DFT results

crystal	space group	functional	remark	enthalpy of formation [eV per atom]
CdZn2Te3	C222	AM05	doubtful: it includes the strain energy of another functional's geometry	-0.3